Ta2Ru (P-3m1), Nb substituting for Ta (next to 5 Ru and 3 Ta), 1 in 24 by GGA-PBEsol → substitution energy 0.16 eV
LaY2Cu (P4/mmm), (110) surface, 4.9 Å film by r²SCAN → work function 2.97 eV
Sc2YN3 (Cmcm), arsenic-on-nitrogen substitution (next to 2 Sc and 3 Y), 1 in every 18 substituted by r2SCAN+D3(BJ) → substitution energy 3.54 eV
Ag3GeS4 (010) surface (Pmn21), d_slab = 13.6 Å by r²SCAN → mean distance to the nearest neighbour 2.332 Å, distance between the film's outermost nuclei 11.88 Å, shortest distance between two atoms 2.221 Å
cubic boron monoarsenide (F-43m), copper-on-boron substitution, 1 in every 27 substituted by r2SCAN+rVV10 (remark: doubtful) → substitution energy 2.22 eV
Ga3Sc10Sb3 (P-62m), neutral gallium-on-antimony antisite, 32 atoms/cell by r²SCAN → mean outward shift of the defect site's first shell of neighbours -0.064 Å, largest shift of a host atom 0.105 Å
Pd3Rh (Pm-3m), neutral palladium-on-rhodium antisite, 32 atoms/cell by HSE12s → density of states within about 0.4 eV of the Fermi level 1.030 states/eV per atom
UPt (Cmcm), (001) surface, 6.0 Å film by HSE → calculated band gap 0.00 eV; vs lab value: bulk UPt (phase not stated): band gap 0 eV (a metal, no gap)
W4NbS8Se2 (Cm), ultrathin sheet, 1L by r²SCAN → calculated band gap 0.00 eV
Ga2Ag3 (R-3) by GGA-PBEsol → volume 17.1 Å³/atom
NbZr2Hf2S10 (P-3m1) by rVV10 → density of states within about 0.4 eV of the Fermi level 0.224 states/eV per atom
W2Nb2Ge3Si5 (Pmm2), bismuth-on-germanium substitution (site 2 of 3), 1 in every 6 substituted by WC → density of states within about 0.4 eV of the Fermi level 0.287 states/eV per atom
TiS (P-6m2), Al substituting for Ti, 1 in 18 by GGA-PBEsol → substitution energy 2.77 eV
Ti8C3P2N3 (P-3m1) by MACE-MPA-0 (machine-learned potential) → energy of formation -1.28 eV/atom
Ag3LiBa2Ge4 (P-4m2) by r²SCAN → reflectance at 589 nm 58.52 %, refractive index at 589 nm 1.351, extinction coefficient at 589 nm 2.738, refractive index at 193 nm 1.133, extinction coefficient at 193 nm 1.709
PtMo (P4/mmm) by r²SCAN → volume 15.1 Å³/atom
strontium monouranate (11-20) surface (R-3m), d_slab = 7.8 Å by HISS → calculated band gap 4.36 eV
Sn2Zn3MgO8 (C2/m), neutral vacant zinc site (6-fold site), 28 atoms/cell by HSE → calculated widest gap near the Fermi level 2.171 eV, calculated gap between filled and empty levels 0.000 eV, net spin moment of the cell 2 μB, largest spin moment on one atom 0.305 μB
Nb3B2 (P4/mbm) by GGA-PBEsol → density of states within about 0.2 eV of the Fermi level 0.262 states/eV per atom
Fe13Si3 (Pm-3m), neutral vacant iron site (site 2 of 4), Fe-rich limit, 32-atom supercell by r²SCAN (remark: doubtful: it includes the strain energy of another functional's geometry) → defect formation energy 1.71 eV
NiY2Ge, (010) surface slab, around 8 Å in thickness, indices relative to the ordered structure's axes, outermost Ni exchanged for Fe by GGA-PBEsol → mean distance to the nearest neighbour 2.593 Å, height between the outermost atoms 6.274 Å, distance from a replaced site to the nearest atom of the rest of the film 2.379 Å
Ti2HfN2 (010) surface (Immm), d_slab = 6.1 Å by r²SCAN → work function 2.95 eV
Sn8CoCa2 (P4/mmm), neutral vacant tin site (site 2 of 3), 33-atom simulation cell, with respect to the elemental phases by TPSS (remark: doubtful: it includes the strain energy of another functional's geometry) → defect formation energy 0.80 eV
VRh3 (P63/mmc), (0001) surface, 10.7 Å film by r2SCAN+rVV10 → density of states within about 0.2 eV of the Fermi level 1.071 states/eV per atom
B5PAs2Sb2 (Imm2), (010) surface, 6.9 Å film by vdW-DF2 → ionization energy 5.10 eV
MoTi4C4N (R-3m), bismuth-on-molybdenum substitution, 1 in every 4 substituted by r2SCAN+SOC (remark: doubtful: it includes the strain energy of another functional's geometry) → substitution energy 8.31 eV
NiV4Ta (Cmmm) by LDA (remark: doubtful: it includes the strain energy of another functional's geometry) → energy of mixing from V5Ni and Ta5Ni in the Cmmm structure 18.28 meV/atom
NiZr2GeSi (C2/m) by SevenNet-l3i5 (machine-learned potential) → volume 16.6 Å³/atom
CoFeSrSi2 (100) surface (I-4m2), d_slab = 11.9 Å by GGA-PBEsol → mean distance to the nearest neighbour 2.401 Å, distance between the film's outermost nuclei 10.29 Å, shortest distance between two atoms 2.186 Å
RuTi3 (Fm-3m) by GGA-PBEsol (remark: without LO-TO splitting) → top optical phonon 235 cm-1
CdKAs (100) surface (P4/nmm), d_slab = 11.3 Å by r²SCAN → calculated smallest direct gap 0.565 eV
Al2Ga3InAs6 (P1), neutral vacant arsenic site (site 3 of 6), 24-atom simulation cell, with respect to the elemental phases by r²SCAN → defect formation energy 3.68 eV